Computed values

Calculations on interstitial B in monoclinic HfO2 [P21/c] (net spin 0 μB at charge -1 and 1 μB at charge -2) with hybrid DFT (HSE06) (remark: one charge is never the lowest (negative U); from an extrapolated curve; such barriers missed their lab check, and real ones can be far lower) yield a Marcus barrier height for electron trapping at the defect with charge -1 of 0.12 eV.